W/Al(111) (single adatom, 3% biaxial tensile strain)
functional: RPBE
remark: not checked against measurements; functionals disagree on its spin
hopping barrier along the easiest diffusion direction: 0.683 eV
exchange diffusion barrier with a surface atom: 0.230 eV